Calculated properties

Compound	Space group	Theory	Remark	Enthalpy of mixing ΔH_mix from the Pm-3m end members Cr3IrN and Fe3IrN [meV atom⁻¹]
CrFe5Ir2N2	I4/mmm, tetragonal	r²SCAN	doubtful: the cell and its end members may not have kept one structure	-46.13